Calculated properties

| Compound | Space group | System | observed | Theory | Remark | Result |
|---|---|---|---|---|---|---|
| reaction HF + Si(OH)3(OSiF3) → SiF3(OH) + SiF(OH)3 in aqueous solution | - | 1 mol dm⁻³ in pure water, undissociated forms, no explicit solvent | - | DLPNO-CCSD(T)/CBS//B3LYP-D4 plus ωB97M-V/SMD solvation | checked against only a few measurements; the continuum hydrates HF too weakly | reaction free energy at 25 °C -33.7 kJ mol⁻¹ |
| diamond-cubic germanium | - | substitutional P impurity, q = +1, defect density 1×10²⁰ cm⁻³, without phonon-carrier scattering | - | HSE06 (partly with r2SCAN force constants) + T-matrix and Boltzmann transport | the same calculation in r2SCAN missed its lab check on dopants that give free carriers | k_L (T = 200 K) 88.4 W/(m K); k_L (T = 400 K) 43.6 W/(m K); k_L (T = 600 K) 28.7 W/(m K) |
| the gas-phase dissociative electron attachment e⁻ + ZrCl(NH2)2 → Zr(NH2)2⁻ + Cl | - | - | - | B2GP-PLYP-D3(BJ)//ωB97X-D3(BJ) | not checked against measurements; spin-contaminated | thermochemical reaction threshold ΔE(0 K) 5.05 eV |
| In-Zn-O in the amorphous phase (In:Zn at. ratio 1:3) | - | Zn atom (bonded to 4 O; 3.99 Å from the defect) at an O vacancy holding one H (charge -1; as H on metal; the missing O was bonded to 1 In and 3 Zn; nearest metals Zn at 1.5 Å, Zn at 2.0 Å, Zn at 2.1 Å, In at 2.1 Å and In at 3.5 Å) | - | DFT (r2SCAN) | such values missed their lab check; a learned potential made the glass; it may ionize in a larger cell; metals trap two of the electrons, and in HSE06 such forms are almost never as stable as charge +1; the sign means little, as η is near 1 | C_Q(⁶⁷Zn) 12.1 MHz; electric-field-gradient (EFG) asymmetry η 0.98 |
| an isolated pair of neutral Lu and Hf atoms | - | lowest electronic state found, relative to the separate atoms | - | scalar-relativistic r2SCAN | not checked against measurements; lacks spin-orbit coupling, which matters here | interatomic potential energy U(r) at r = 1.8 Å 5.244 eV; interatomic potential energy U(r) at r = 2 Å 1.292 eV; interatomic potential energy U(r) at r = 2.2 Å -0.469 eV; interatomic potential energy U(r) at r = 2.4 Å -1.285 eV |
| interfacial Si in the Rh(111)/two-layer graphene coincidence supercell | - | solute density one per 0.81 nm², 13:16 coincidence cell, 13.9° rotation, graphene strained by -1.6% and -1.6% | - | r2SCAN+rVV10 | not checked against measurements; an idealized interface, with no sites tried inside the graphene; the host has moments that may be an artifact | solute segregation energy to the free Rh fracture surface relative to a substitutional site in bulk Rh (negative if bound) -0.59 eV |
| diamond cubic elemental silicon | Fd-3m, cubic | substitutional Se impurity, charge-state-specific ground-state geometry | Si (Fd-3m): defect level below the conduction band = 0.3 eV (for Se, donor, neutral substitutional Se (B-center), DLTS) | DD-r2SCAN | - | trap level E_t − E_v (+/0) 0.82 eV; d(E_T − E_V)/dp, +1/0 level -8 meV/GPa; linear pressure coefficient of E_CBM − ε(+1/0) -9 meV/GPa |
| bare Mo(110) | - | H2O adsorbed on a full inhibitor layer of bis(dimethylamino)dimethylsilane (bound by SiMe2(NMe2)2 → SiC6H17N2* + ½ H2; 2.0 per nm²), 1.54 nm² cell | - | r2SCAN+rVV10 | includes a rearrangement of the surface | d_min(O_molecule–Mo_surface) 2.33 Å; d_min(H_molecule–N_surface) 1.57 Å; max. Δd/d_0 of the molecule's O-H bonds on adsorption 10 %; net charge of the adsorbed molecule by Bader charge analysis -0.07 e |
| methylated amorphous SiO2 with 2.8 Si-CH3/nm² and 1.4 OH/nm² (model of SiOCH) | - | pivalic acid adsorbed, 1.45 nm² surface unit cell, gas-phase pressure of 10 Pa | - | transition-state theory on ωB97M-V//r2SCAN+rVV10 | not checked against measurements; one patch of a glass that a learned potential made; the slab may have a lower form | base-10 logarithm of the equilibrium fractional coverage of the intact adsorbate at 250 °C, without reactions -5.5 |
| CCN(a) → C2(a) + N(a) on IrAl(110)-Al/Ir | - | - | - | r2SCAN+rVV10//rev-vdW-DF2 | not checked against measurements | reaction energy for separately adsorbed reactants and products -0.50 eV |
| Cu atom inserted into amorphous La2Hf2O7 | - | net charge +1, mean of the cells | - | DFT (r2SCAN) | not checked against measurements; a learned potential made the glass | energy barrier to migrate 10 Å from the most stable site 1.72 eV |
| clean (0001) surface of β-Si3N4 | - | surface Si atom (bonded to 3 N, and to O of the adsorbate; 0.3 Å below the adsorbate-free surface's top heavy atom) beside reacted acetic acid (split into C2H3O (on N and Si) and OH (on Si)), surface coverage 0.67 nm⁻² | - | r2SCAN ΔSCF on r2SCAN+rVV10 geometries | its lab check passed, but had no case like this; the surface is metastable, as it has a lower form; other products may be lower | Si 2p3/2 binding energy (referenced to the vacuum level of the adsorbate-free surface, calibrated to one measured line) 107.07 eV; Si 2p3/2 BE shift from the substrate signal 0.26 eV; initial-state Si 2p3/2 chemical shift referenced to the substrate signal 0.10 eV; relaxation contribution to the Si 2p3/2 chemical shift with respect to the substrate peak 0.16 eV |